According to r2SCAN meta-GGA, O-deficient site (V_O) with added Cl close to the a-La<sub>2</sub>O<sub>3</sub>/a-SiO<sub>2</sub> interface (0.5 angstroms inside the La<sub>2</sub>O<sub>3</sub> (amorphous) from interface 1) (remark: one site in one model; includes a wider rearrangement of the stack; its depth differs with its charge; not checked against measurements) has a binding energy (positive if bound) relative to a free Cl atom (charge 0 before and after) of 3.01 eV and a binding energy (positive if bound) relative to a free Cl atom (Fermi level at the CBM of amorphous La2O3) of 4.51 eV.
At the HISS level, (V_O + Cl) near the interface of monolayer WS<sub>2</sub> with an overlying amorphous HfO<sub>2</sub> film (1.1 angstroms inside the HfO<sub>2</sub> (amorphous) from interface 1) (remark: one site in one model; the defect moves or rebonds away from this site; a lower structure may be missing; not checked against measurements) shows a binding energy (positive if bound) relative to a free Cl atom (Fermi level at the VBM of monolayer WS2) of 1.04 eV, a binding energy (positive if bound) relative to a free Cl atom (Fermi level at mid-gap of monolayer WS2) of 2.12 eV and a binding energy (positive if bound) relative to a free Cl atom (Fermi level at the CBM of monolayer WS2) of 3.20 eV.